Calculated properties

Formula	Space group	Method	Long-wavelength birefringence in the independent-particle approximation	Static refractive index in the independent-particle approximation
Y4Si3H4Br4F10	P-1	r2SCAN with independent particles and HSE06's gap, at long wavelengths	0.241	1.80